DFT results

Pt3NiGeSi3 [Pm, #6], at a pressure of 16 GPa; WC; density of states within about 0.2 eV of the Fermi level: 0.244 states/eV per atom
FeI2, two-dimensional structure, biaxial in-plane strain ε = +2%; DFT-PBE (remark: not the ground state); density of states within about 0.2 eV of the Fermi level: 1.176 states/eV per atom; spin polarisation near the Fermi level: -100 %; largest spin moment on one atom: 3.470 μB; energy relative to the unstrained cell: 5.379 meV/atom; mean in-plane stress, positive in tension: 0.747 N/m